Simulation summary

[LDA] TiAg2Al9 in P4/mmm, Ga substituting for Al (site 4 of 4), 11.1% Ga: mean density of states in a window of roughly ±0.4 eV centred on E_F = 0.421 states/eV per atom
[LDA] NaCuMnSe2 in Cm, Br substituting for Se (next to 1 Cu and 3 Mn), 1 in 12: net spin magnetization integrated over the cell = 1 Bohr magnetons, highest spin moment of any atom = 4.186 Bohr magnetons
[PBEsol] monoclinic Ba2SiSeS4 in Cm, No. 8 (remark: doubtful): electron band mass = 1.01 mₑ
[HSE06] Ta5Rh4Pt in P4/mmm, (110) surface, 8.0 Å film: work function φ = 4.54 eV
[SOGGA] tetragonal Co2La2GeSi in P4mm, No. 99, As_Ge center, 1-in-4 replacement (remark: doubtful: the average over energy may be far from the value at the Fermi level itself, and can even change the other way): mean density of states in a window of roughly ±0.4 eV centred on E_F = 0.722 states/eV per atom, degree of spin polarisation around E_F = 13.46 %
[rVV10] rhombohedral MoS2, Bi_Mo center, 1-in-12 replacement: net spin magnetization integrated over the cell = 0.995 Bohr magnetons, highest spin moment of any atom = 0.165 Bohr magnetons
[AM05] WTi2VC4 in R-3m, Fe substituting for W, 1 in 4 (remark: doubtful: it includes the strain energy of another functional's geometry): substitution energy = 1.46 eV
[rVV10] B2 ScIr in Pm-3m, (110) surface, 6.8 Å film: work function φ = 4.48 eV
[r²SCAN] monoclinic Ni5Pt3Ge5Si3 in Cm, No. 8, Vac_Ge^0 center (site 2 of 4), supercell size: 32 atoms: average outward displacement of the defect's nearest neighbors = 0.056 Å, maximum host-atom displacement = 0.140 Å
[r²SCAN] rhombohedral Al4Pd2RhLa in R-3m, No. 166, Pd_Rh^0 center, 32-atom simulation cell, with respect to the elemental phases: formation enthalpy = 0.48 eV
[r2SCAN+SOC] tetragonal GaCuPt2 in I4/mmm, No. 139, (100) facet, thickness t = 7.9 Å: surface energy σ = 1.83 J/m2
[SevenNet-l3i5 (machine-learned potential)] tetragonal Ni4Pd3Co in I4/mmm, No. 139: frequency of the lowest Γ-point optical mode (negative values denote imaginary frequencies) = 93.35 cm^-1
[r²SCAN] Sr3AlO in Pm-3m: mean density of states in a window of roughly ±0.4 eV centred on E_F = 0.648 states/eV per atom
[PBEsol] FrNa2SbS4 in I-42m, Sn substituting for Sb, 1 in 4: net spin magnetization integrated over the cell = 1 Bohr magnetons, highest spin moment of any atom = 0.153 Bohr magnetons
[PBEsol] tetragonal CuAsO4 in I4_1md, No. 109: E_form = -0.91 eV/atom
[r²SCAN] cubic TiCaF6 in Fm-3m, No. 225, (001) facet, thickness t = 16.5 Å: ionization energy = 9.88 eV
[HSE12s] orthorhombic In3Mg2Ca3 in Immm, No. 71, (010) facet, thickness t = 4.9 Å: work function φ = 2.60 eV
[PET-OMat-S (machine-learned potential)] tetragonal PdPt4Ti5 in P4/mmm, No. 123: frequency of the lowest Γ-point optical mode (negative values denote imaginary frequencies) = 41.87 cm^-1
[LDA] palmierite-type Nb2Ba3O8, Zr_Ba center (4-fold site), 1-in-6 replacement (remark: doubtful: it includes the strain energy of another functional's geometry): substitution energy = 3.69 eV
[LAK] tetragonal AlRh4Y2Ge3 in P-4m2, No. 115, Au_Rh center (site 1 of 3), Au doping level: 12.5%: mean density of states in a window of roughly ±0.4 eV centred on E_F = 0.566 states/eV per atom
[r²SCAN] rhombohedral Zn2Cd5S6Se in R3m, No. 160, Vac_Cd^0 center (site 2 of 5), supercell size: 42 atoms (remark: doubtful: the moment doesn't fit the electron count, so bands are partly filled on this k-mesh): net spin magnetization integrated over the cell = 1.253 Bohr magnetons, highest spin moment of any atom = 0.242 Bohr magnetons
[EAM (force field)] CoCuAl2 in Fm-3m: longitudinal acoustic velocity (polycrystalline average) = 4.433 km s⁻¹, polycrystalline shear wave velocity = 1.957 km s⁻¹, Debye temperature derived from elastic moduli = 277.3 K
[r²SCAN] orthorhombic BiAg2SbSe4 in Imma, No. 74, Te_Se center (next to 3 Ag, 1 Bi and 2 Sb), 1-in-16 replacement: substitution energy = 0.33 eV
[PBEsol] monoclinic Ni2Co in C2/c, No. 15, (100) facet, thickness t = 8.0 Å: work function φ = 5.20 eV